Calculated properties

cubic Sc₄C₃ [I4̄3d] by r2SCAN-L -> electron band mass 0.19 mₑ
monoclinic BaAgI₃ [C2/m] by r²SCAN -> mh* (harmonic average over directions) 0.700 mₑ
monoclinic TiSb₃P [Pm] by vdW-DF-cx -> electronic density of states near the Fermi level (within about 0.4 eV) 0.626 states/eV per atom
monoclinic MoVPt₂Se₈ [P2], atomically thin sheet, 2 ML by rVV10 -> electron affinity 4.9 eV
tetragonal Zr₄N₅ [I4/m] by MACE-MPA-0 (machine-learned potential) -> G_Hill 110.5 GPa, Young's modulus (Voigt–Reuss–Hill average) 275.7 GPa, elastic stiffness coefficient c11 301.5 GPa, elastic stiffness coefficient c12 53.19 GPa, elastic stiffness coefficient c13 152.5 GPa, elastic stiffness coefficient c33 386.3 GPa
MgNi2H3 [Cmce], (110) surface, 6.0 Å film by r²SCAN -> height difference between the highest and lowest nuclei in the film 5.354 Å, shortest interatomic distance 1.567 Å
tetragonal Pt₂CuAl [P4/mmm] by DFT-LDA -> electronic density of states near the Fermi level (within about 0.4 eV) 0.207 states/eV per atom
orthorhombic SbPS₄ (antimony thiophosphate) [C222₁] by SevenNet-l3i5+D3(BJ) (machine-learned potential) (remark: without LO-TO splitting) -> highest phonon wavenumber at q = 0 (without LO–TO splitting) 544 cm-1
tetragonal Sc₃NiZn₂(1 1 0) slab [P4/mmm], 4.6 Å thick by BEEF-vdW -> electronic density of states near the Fermi level (within about 0.2 eV) 1.343 states/eV per atom
rhombohedral Zn₂SiO₄ (zinc orthosilicate) [R3̄], antimony atom occupying a zinc lattice site (Sb_Zn) (site 2 of 2), on 1 of 12 sublattice sites by DFT-LDA -> net μ_spin per cell 0.993 μ_B
triclinic Cs₂MnSnTe₄ [P1̄], iron atom occupying a manganese lattice site (Fe_Mn), on 1 of 4 sublattice sites by r²SCAN -> lattice parameter a 6.823 Å, b 8.412 Å, lattice parameter c 13.62 Å, mean dopant–neighbour distance over the 4 closest atoms 2.691 Å, atomic volume change ΔΩ/Ω0 -0.308 %
rhombohedral TaTiV₃W [R3m] by r²SCAN -> volumetric mass density 10.20 g/cm³, avg. NN distance rNN 2.676 Å, average distance from Ta to its 16 nearest neighbors 3.005 Å, average distance from Ti to its 16 nearest neighbors 3.005 Å
In4Se3S [R3m], Sn substituting for In (site 1 of 4), 1 in 16 by r2SCAN+D3(BJ) -> energy of substitution 1.5 eV
hexagonal TiCrAlC [P6̄m2], neutral vacant aluminum site (Va_Al) (next to 6 Al and 6 Cr), relative to the pure elements, supercell of 32 atoms by PET-OMat-S (machine-learned potential) -> ΔEf 2.5 eV
triclinic Y₄Ni₂InSn₄ [P1̄], neutral vacant tin site (Va_Sn) (3-fold site), relative to the pure elements, supercell of 33 atoms by HSE (remark: doubtful: it includes the strain energy of another functional's geometry) -> ΔEf 3.2 eV
LaAg5 [F-43m], neutral Ag vacancy (6-fold site), 24-atom cell, La-rich by OFR2 (remark: doubtful: it includes the strain energy of another functional's geometry) -> ΔEf 0.7 eV